1. hexagonal SrGa(BO$_3$)F$_2$ [P$\bar{6}$2c]: Boltzmann equation in r2SCAN r2SCAN coherence fraction κ$_C$/(κ$_P$ + κ$_C$) at 300 K 29.3 %, anisotropy factor κ$_{lat}$(max)/κ$_{lat}$(min) at T = 300 K from the BTE with the r2SCAN meta-GGA 1.54, lowest directional κ$_L$ at 300 K (r2SCAN, phonon BTE) 1.06 W/mK, mode-averaged phonon linewidth normalized by frequency at 300 K with the r2SCAN meta-GGA 6.4 %, mean κ$_{lat}$ at T = 300 K obtained by solving the phonon Boltzmann equation with r2SCAN force constants 1.25 W/mK
2. MgGeO3 [P21/c]: Boltzmann equation in r2SCAN r2SCAN coherence fraction κ$_C$/(κ$_P$ + κ$_C$) at 300 K 7.50 %, anisotropy factor κ$_{lat}$(max)/κ$_{lat}$(min) at T = 300 K from the BTE with the r2SCAN meta-GGA 1.50, lowest directional κ$_L$ at 300 K (r2SCAN, phonon BTE) 7.01 W/mK, mode-averaged phonon linewidth normalized by frequency at 300 K with the r2SCAN meta-GGA 1.3 %, mean κ$_{lat}$ at T = 300 K obtained by solving the phonon Boltzmann equation with r2SCAN force constants 8.29 W/mK
3. Li2Zn3F8 [C2/m]: Boltzmann equation in r2SCAN r2SCAN coherence fraction κ$_C$/(κ$_P$ + κ$_C$) at 300 K 10.86 %, anisotropy factor κ$_{lat}$(max)/κ$_{lat}$(min) at T = 300 K from the BTE with the r2SCAN meta-GGA 2.10, lowest directional κ$_L$ at 300 K (r2SCAN, phonon BTE) 2.69 W/mK, mode-averaged phonon linewidth normalized by frequency at 300 K with the r2SCAN meta-GGA 3.6 %, mean κ$_{lat}$ at T = 300 K obtained by solving the phonon Boltzmann equation with r2SCAN force constants 4.51 W/mK
4. monoclinic NiVO$_4$ [C2/m]: Boltzmann equation in r2SCAN r2SCAN coherence fraction κ$_C$/(κ$_P$ + κ$_C$) at 300 K 6.30 %, mode-averaged phonon linewidth normalized by frequency at 300 K with the r2SCAN meta-GGA 2.7 %
5. tetragonal GdZnAsO [P4/nmm]: Boltzmann equation in r2SCAN r2SCAN coherence fraction κ$_C$/(κ$_P$ + κ$_C$) at 300 K 2.16 %, mode-averaged phonon linewidth normalized by frequency at 300 K with the r2SCAN meta-GGA 2.0 %
6. Al2Si2O7 [P21/c]: Boltzmann equation in r2SCAN r2SCAN coherence fraction κ$_C$/(κ$_P$ + κ$_C$) at 300 K 2.73 %, anisotropy factor κ$_{lat}$(max)/κ$_{lat}$(min) at T = 300 K from the BTE with the r2SCAN meta-GGA 1.26, lowest directional κ$_L$ at 300 K (r2SCAN, phonon BTE) 16.84 W/mK, mode-averaged phonon linewidth normalized by frequency at 300 K with the r2SCAN meta-GGA 1.0 %, mean κ$_{lat}$ at T = 300 K obtained by solving the phonon Boltzmann equation with r2SCAN force constants 18.98 W/mK
7. tetragonal Cu$_2$InAlS$_4$ [I$\bar{4}$2m]: Boltzmann equation in r2SCAN r2SCAN coherence fraction κ$_C$/(κ$_P$ + κ$_C$) at 300 K 1.69 %, anisotropy factor κ$_{lat}$(max)/κ$_{lat}$(min) at T = 300 K from the BTE with the r2SCAN meta-GGA 1.19, lowest directional κ$_L$ at 300 K (r2SCAN, phonon BTE) 6.03 W/mK, mode-averaged phonon linewidth normalized by frequency at 300 K with the r2SCAN meta-GGA 2.9 %, mean κ$_{lat}$ at T = 300 K obtained by solving the phonon Boltzmann equation with r2SCAN force constants 6.77 W/mK
8. rhombohedral HgCd$_2$O$_3$ [R$\bar{3}$m]: Boltzmann equation in r2SCAN r2SCAN coherence fraction κ$_C$/(κ$_P$ + κ$_C$) at 300 K 4.97 %, anisotropy factor κ$_{lat}$(max)/κ$_{lat}$(min) at T = 300 K from the BTE with the r2SCAN meta-GGA 1.36, lowest directional κ$_L$ at 300 K (r2SCAN, phonon BTE) 5.12 W/mK, mode-averaged phonon linewidth normalized by frequency at 300 K with the r2SCAN meta-GGA 4.4 %, mean κ$_{lat}$ at T = 300 K obtained by solving the phonon Boltzmann equation with r2SCAN force constants 5.74 W/mK
9. trigonal TlPt$_2$S$_3$ [P$\bar{3}$m1]: Boltzmann equation in r2SCAN r2SCAN coherence fraction κ$_C$/(κ$_P$ + κ$_C$) at 300 K 6.64 %, anisotropy factor κ$_{lat}$(max)/κ$_{lat}$(min) at T = 300 K from the BTE with the r2SCAN meta-GGA 8.77, lowest directional κ$_L$ at 300 K (r2SCAN, phonon BTE) 0.36 W/mK, mode-averaged phonon linewidth normalized by frequency at 300 K with the r2SCAN meta-GGA 1.6 %, mean κ$_{lat}$ at T = 300 K obtained by solving the phonon Boltzmann equation with r2SCAN force constants 2.19 W/mK
10. CuBS2 [I-42d]: Boltzmann equation in r2SCAN r2SCAN coherence fraction κ$_C$/(κ$_P$ + κ$_C$) at 300 K 1.93 %, anisotropy factor κ$_{lat}$(max)/κ$_{lat}$(min) at T = 300 K from the BTE with the r2SCAN meta-GGA 1.17, lowest directional κ$_L$ at 300 K (r2SCAN, phonon BTE) 11.00 W/mK, mode-averaged phonon linewidth normalized by frequency at 300 K with the r2SCAN meta-GGA 1.6 %, mean κ$_{lat}$ at T = 300 K obtained by solving the phonon Boltzmann equation with r2SCAN force constants 11.61 W/mK
11. Ba2GeSe [Cmcm]: Boltzmann equation in r2SCAN r2SCAN coherence fraction κ$_C$/(κ$_P$ + κ$_C$) at 300 K 2.46 %, mode-averaged phonon linewidth normalized by frequency at 300 K with the r2SCAN meta-GGA 1.5 %
12. tetragonal Ag$_2$InGaS$_4$ [I$\bar{4}$]: Boltzmann equation in r2SCAN r2SCAN coherence fraction κ$_C$/(κ$_P$ + κ$_C$) at 300 K 12.75 %, anisotropy factor κ$_{lat}$(max)/κ$_{lat}$(min) at T = 300 K from the BTE with the r2SCAN meta-GGA 1.14, lowest directional κ$_L$ at 300 K (r2SCAN, phonon BTE) 0.74 W/mK, mode-averaged phonon linewidth normalized by frequency at 300 K with the r2SCAN meta-GGA 3.5 %, mean κ$_{lat}$ at T = 300 K obtained by solving the phonon Boltzmann equation with r2SCAN force constants 0.81 W/mK
13. tetragonal Ba$_4$OF$_6$ [P4$_2$/nmc]: Boltzmann equation in r2SCAN r2SCAN coherence fraction κ$_C$/(κ$_P$ + κ$_C$) at 300 K 7.50 %, anisotropy factor κ$_{lat}$(max)/κ$_{lat}$(min) at T = 300 K from the BTE with the r2SCAN meta-GGA 1.16, lowest directional κ$_L$ at 300 K (r2SCAN, phonon BTE) 3.71 W/mK, mode-averaged phonon linewidth normalized by frequency at 300 K with the r2SCAN meta-GGA 3.2 %, mean κ$_{lat}$ at T = 300 K obtained by solving the phonon Boltzmann equation with r2SCAN force constants 4.11 W/mK
14. BaSr3O4 [Pm-3m]: Boltzmann equation in r2SCAN r2SCAN coherence fraction κ$_C$/(κ$_P$ + κ$_C$) at 300 K 7.60 %, anisotropy factor κ$_{lat}$(max)/κ$_{lat}$(min) at T = 300 K from the BTE with the r2SCAN meta-GGA 1.00, lowest directional κ$_L$ at 300 K (r2SCAN, phonon BTE) 4.01 W/mK, mode-averaged phonon linewidth normalized by frequency at 300 K with the r2SCAN meta-GGA 5.7 %, mean κ$_{lat}$ at T = 300 K obtained by solving the phonon Boltzmann equation with r2SCAN force constants 4.01 W/mK
15. orthorhombic RbGe$_3$As$_3$ [Pnma]: Boltzmann equation in r2SCAN r2SCAN coherence fraction κ$_C$/(κ$_P$ + κ$_C$) at 300 K 4.40 %, anisotropy factor κ$_{lat}$(max)/κ$_{lat}$(min) at T = 300 K from the BTE with the r2SCAN meta-GGA 12.95, lowest directional κ$_L$ at 300 K (r2SCAN, phonon BTE) 0.35 W/mK, mode-averaged phonon linewidth normalized by frequency at 300 K with the r2SCAN meta-GGA 1.5 %, mean κ$_{lat}$ at T = 300 K obtained by solving the phonon Boltzmann equation with r2SCAN force constants 1.91 W/mK
16. wurtzite-kesterite Ag$_2$ZnSiS$_4$: Boltzmann equation in r2SCAN r2SCAN coherence fraction κ$_C$/(κ$_P$ + κ$_C$) at 300 K 20.97 %, anisotropy factor κ$_{lat}$(max)/κ$_{lat}$(min) at T = 300 K from the BTE with the r2SCAN meta-GGA 1.10, lowest directional κ$_L$ at 300 K (r2SCAN, phonon BTE) 0.59 W/mK, mode-averaged phonon linewidth normalized by frequency at 300 K with the r2SCAN meta-GGA 4.2 %, mean κ$_{lat}$ at T = 300 K obtained by solving the phonon Boltzmann equation with r2SCAN force constants 0.61 W/mK